{"compound": "Cu₂BrI", "space_group": "P4₂cm, no. 101", "method": "PBEsol+D3(BJ)", "energy of formation [eV per atom]": -0.2}
{"compound": "HfSnGe₂O₈", "space_group": "Cm, no. 8", "method": "r²SCAN", "energy of formation [eV per atom]": -2.2}
{"compound": "BaNi₃Ag₂", "space_group": "P6/mmm, no. 191", "method": "GGA-PBEsol", "energy of formation [eV per atom]": 0.1}
{"compound": "HfNi₂P₂", "space_group": "I4/mmm, no. 139", "method": "WC", "energy of formation [eV per atom]": -0.8}
{"compound": "Sn3Pb2SeTe4", "space_group": "C2/m", "method": "optB88-vdW", "remark": "doubtful: it includes the strain energy of another functional's geometry", "energy of formation [eV per atom]": -0.4}
{"compound": "Zr₃TiSe₈", "space_group": "R-3m, no. 166", "method": "r2SCAN+D3(BJ)", "energy of formation [eV per atom]": -1.5}
{"compound": "ZrWSe₃Te", "space_group": "P3m1, no. 156", "method": "r2SCAN+rVV10", "energy of formation [eV per atom]": -0.8}
{"compound": "RhAl₇", "space_group": "P4/mmm, no. 123", "method": "PET-OMat-S (machine-learned potential)", "energy of formation [eV per atom]": -0.2}
{"compound": "Ru2W3C2N3", "space_group": "P-6m2", "method": "MACE-MPA-0 (machine-learned potential)", "energy of formation [eV per atom]": 0.1}
{"compound": "BiSbS₂F₂", "space_group": "Pmn2₁, no. 31", "method": "DFT-LDA", "energy of formation [eV per atom]": -1.3}
{"compound": "LaPt₅P", "space_group": "P4/mmm, no. 123", "method": "PET-OMat-S (machine-learned potential)", "energy of formation [eV per atom]": -0.7}
{"compound": "BaZn₂PtAu", "space_group": "I4mm, no. 107", "method": "rMS-RPBEl", "energy of formation [eV per atom]": -0.5}
{"compound": "Ta2HfVN4", "space_group": "P4mm", "method": "GGA-PBEsol", "energy of formation [eV per atom]": -1.3}
{"compound": "AgIn5S4Se4", "space_group": "P-42m", "method": "MS2", "remark": "doubtful: it includes the strain energy of another functional's geometry", "energy of formation [eV per atom]": -0.5}
{"compound": "K2InGaS4", "space_group": "I-4", "method": "MACE-MPA-0 (machine-learned potential)", "energy of formation [eV per atom]": -1.0}
{"compound": "Sr₂OS", "space_group": "R-3m, no. 166", "method": "optB88-vdW", "energy of formation [eV per atom]": -2.9}